Calculated properties

B1WC predicts that Zn3AsBrCl2 [Pm, No. 6] (remark: doubtful: it includes the strain energy of another functional's geometry) has a ΔE_mix vs. Pm Zn3AsCl3 and Pm Zn3AsBr3 of 6.808 meV per atom.